According to optB88-vdW, monoclinic Ga2 S1 Sb2 Se2 Te3 (Cm) has a density of states N(E) averaged over approximately EF ± 0.4 eV of 0.189 states/eV per atom.
At the r2SCAN level, tetragonal Ag1 Se2 Y1 (P4̄2₁m) shows a theoretical VBM–CBM gap of 1.35 eV.
According to r²SCAN+D3(BJ), the (110) surface plane of monoclinic Al2 Ge4 Sr3 (C2/m) (thickness t = 7.9 Å) has an electron affinity (EA) of 2.91 eV.
At the MACE-MPA-0 (machine-learned potential) level, tetragonal Al3 Co1 Cu1 Ni1 (P4mm) shows a lowest zone-center optical phonon frequency (negative if imaginary) of 118.6 cm⁻¹.
At the rMS-RPBEl level, tetragonal Ca1 Ga4 V2 (I4/mmm) (remark: doubtful: it includes the strain energy of another functional's geometry) shows a formation enthalpy of -0.32 eV per atom.
At the r²SCAN+rVV10 level, the (110) surface plane of tetragonal Cu4 Mn1 Sc5 (P4/mmm) (thickness t = 9.0 Å) (remark: doubtful) shows a magnetic moment per atom of 0.26 μB per atom.
At the WC level, the (111) surface of Rb2RuI6 (Fm-3m) (6.4 Å film) (remark: doubtful: it includes the strain energy of another functional's geometry) shows a surface energy σ of 0.07 J/m².
At the HISS level, a (112̄0) thin film of Cu1 Ga1 Mn1 (slab thickness of about 8 Å) shows a magnetic moment per atom of 1.37 μB per atom.